First-principles data

We ran HSE06 on Ag2SnSeTe2 (Cmc21) (remark: doubtful) and found that its harmonic average of the effective mass of holes over crystal directions is 0.854 mₑ.
We ran SG4 on BaZrSn2O7 (C2) and found that its harmonic average of the effective mass of holes over crystal directions is 2.367 mₑ.
When triclinic Zn3Cd2S4Se (#1) is calculated with BEEF-vdW, the harmonic average of the effective mass of holes over crystal directions is 0.331 mₑ.
When tetragonal HfZrSiGeO8 (#119) is calculated with r2SCAN, the harmonic average of the effective mass of holes over crystal directions is 2.687 mₑ, the Hill shear modulus is 102.1 GPa, the isotropic Young's modulus in the Voigt–Reuss–Hill (VRH) scheme is 266.2 GPa, the elastic constant C11 is 407.8 GPa, the elastic constant C12 is 79.20 GPa and the elastic constant C13 is 151.5 GPa.
When monoclinic Sr2Ca6SiGe3 (#6) is calculated with r2SCAN, the harmonic average of the effective mass of holes over crystal directions is 0.434 mₑ and the ΔH_mix relative to SrCa3Ge2 (Pmc21) and SrCa3Si2 (Pmc21) is 0.220 meV/atom.
When CaTlTeI (R3m) is calculated with LDA, the harmonic average of the effective mass of holes over crystal directions is 0.455 mₑ, the Hill shear modulus is 12.42 GPa, the isotropic Young's modulus in the Voigt–Reuss–Hill (VRH) scheme is 32.29 GPa, the elastic constant C11 is 40.52 GPa and the elastic constant C12 is 18.76 GPa.
When trigonal CaMg2PBi (#156) is calculated with optPBE-vdW, the harmonic average of the effective mass of holes over crystal directions is 0.219 mₑ.
We ran SCAN on orthorhombic Mg2Ga4SnGeN8 (#38) (remark: doubtful) and found that its harmonic average of the effective mass of holes over crystal directions is 1.249 mₑ.
When a sheet of Sn2PtS4Se2 (Cm) (2 layers) is calculated with rVV10, the harmonic average of the effective mass of holes over crystal directions is 0.450 mₑ.
We ran HLE16 on Tl2ReCl2Br4 (C2/m) (remark: not the ground state; doubtful) and found that its harmonic average of the effective mass of holes over crystal directions is 2.763 mₑ.
We ran PBEsol on monoclinic AuSbTe (#15) and found that its harmonic average of the effective mass of holes over crystal directions is 0.178 mₑ.
We ran PBEsol on a 2D slab of monoclinic TaGaOCl4 (#5) (1 layer) and found that its harmonic average of the effective mass of holes over crystal directions is 0.669 mₑ.
When monoclinic CsCuCdSeS (#12) is calculated with r2SCAN+rVV10, the harmonic average of the effective mass of holes over crystal directions is 1.334 mₑ.
We ran TASK on monoclinic AlGa3Ge4Se4 (#6) and found that its harmonic average of the effective mass of holes over crystal directions is 0.234 mₑ.
We ran r2SCAN+D3(BJ) on a sheet of CuP2BiSe6 (R-3) (2 layers) and found that its harmonic average of the effective mass of holes over crystal directions is 0.978 mₑ.
We ran rev-vdW-DF2 on monoclinic CaAgTeCl (#12) and found that its harmonic average of the effective mass of holes over crystal directions is 0.508 mₑ.